Simulation summary

## (100)-oriented NbW₂Mo₃ surface (space group Cmmm), 9.0-Å-thick slab
HSE results
work function: 4.70 eV